DFT results

Q: What does vdW-DF3-opt2 give for BiNiZr₂P (P6₃/mmc)?
A: The density of states within about 0.2 eV of the Fermi level is 0.824 states/eV per atom.

Task: estimate the vdW-DF2 result for LaIn₂NaP₂ (P3̄m1).
Answer: density of states within about 0.2 eV of the Fermi level 0.527 states/eV per atom

Task: estimate the HSE06 result for Ge₂SnTe₄ (C2/m).
Answer: density of states within about 0.2 eV of the Fermi level 0.341 states/eV per atom

Q: What does PBEsol give for Zn₅Pd₄Rh (P4/mmm) (+3% strain along [001], no Poisson relaxation)?
A: The density of states within about 0.2 eV of the Fermi level is 0.331 states/eV per atom, the energy relative to the unstrained cell is 8.222 meV/atom and the uniaxial stress, positive in tension is 6.214 GPa.